crystal & case & functional & on-site force constant (stiffest axis, with all other atoms held) [eV/Å²] & on-site force constant (middle axis, with all other atoms held) [eV/Å²] & on-site force constant (softest axis, with all other atoms held) [eV/Å²] \\
\hline
Ge (germanium) & Si$_\text{Ge}$-Li$_\text{i}$ associate, at the measured lattice, charge +1, C2v symmetry, atom: the defect's Si, with 4 Ge and 1 Li as neighbours & r²SCAN & 12.7 & 12.2 & 10.8 \\
4H-silicon carbide & C$_\text{i}$-O$_\text{i}$ associate, 4H polytype, charge -2, C1 symmetry, atom: the defect's C, with 1 O, 1 C and 2 Si as neighbours & r²SCAN & 55.0 & 30.3 & 19.7 \\